DFT results

r2SCAN meta-GGA predicts that HfAgGe$_2$ (101) in P4/nmm (10.7 Å thick film) has a calculated E$_{gap}$ of 0.00 eV.

PBEsol+DMFT gives the (101) surface of CaCoF4 in I41/a (9.4 Å film) a highest long-lived on-site d-electron moment in the paramagnetic (PM) phase of 2.941 μ_B and a maximum short-time (τ = 0) d-shell moment of 2.951 μ_B.

HSE06 hybrid DFT gives Sn substituting for As in In4NP2As in Pm (1 in 4) a calculated energy separation between the highest filled and lowest empty states of 0.000 eV.

MACE-MPA-0 (machine-learned potential) gives a neutral vacant S site (site 3 of 4) in NbW$_2$MoS$_8$ in Imm2 (supercell size: 24 atoms, reference: pure elements) (remark: doubtful: it includes the strain energy of another functional's geometry) a formation energy E$_f$ of 3.02 eV.

vdW-DF3-opt1 predicts that the (11-20) surface of Au3Ag2In4 in P3m1 (9.0 Å film) has a calculated E$_{gap}$ of 0.00 eV.

SG4 predicts that Ta$_2$Se$_3$Te in P-6m2 has a density of states within about 0.4 eV of the Fermi energy of 0.737 states/eV per atom.

Hartree-Fock gives Hf$_3$SnO$_8$ in P-43m a mean atomic volume of 11.0 Å^3/atom.

HSE06 hybrid DFT predicts that YSc$_2$In$_2$N$_5$ (110) in I4/mmm (9.3 Å thick film) has a valence band maximum below the vacuum level of 4.28 eV.

PET-OMAD-S (machine-learned potential) gives a neutral Al vacancy in La2Ru2Al in Immm (35-atom cell, from the pure elements) a formation energy E$_f$ of 2.19 eV.

DFT-LDA gives Ge4S2SeTe in R3m a calculated maximum gap around the Fermi energy of 0.324 eV and a calculated energy separation between the highest filled and lowest empty states of 0.324 eV.

DFT (PBEsol) predicts that the (010) surface of La2GaAl5 in Amm2 (13.2 Å film) has an electron work function of 3.54 eV.

TM gives a neutral Ag-on-Au antisite defect (site 4 of 5) in Au$_{14}$AgAl in P4/mmm (supercell size: 32 atoms) a density of states within about 0.4 eV of the Fermi energy of 0.300 states/eV per atom.

HSEsol predicts that the (110) surface of PbSbO2I in P21/m (11.0 Å film) has an electron affinity of 3.31 eV.

HSEsol predicts that a neutral vacant In site in Sc$_2$NiIn in P4/mmm (supercell size: 32 atoms) has a density of states within about 0.4 eV of the Fermi energy of 0.442 states/eV per atom.

r2SCAN meta-GGA predicts that a neutral vacant Mg site in Mg$_2$RhSi in P6$_3$/mmc (supercell size: 32 atoms) (remark: doubtful) has a density of states within about 0.4 eV of the Fermi energy of 0.322 states/eV per atom.

r2SCAN meta-GGA predicts that TaNb$_2$Mo$_3$ in P4/mmm has a density of states within about 0.2 eV of the Fermi energy of 0.598 states/eV per atom.